K2CdSiTe4 in I-42m was studied in DFT (PBEsol) (remark: without LO-TO splitting), where its highest optical phonon frequency at Γ equals 335 cm^-1.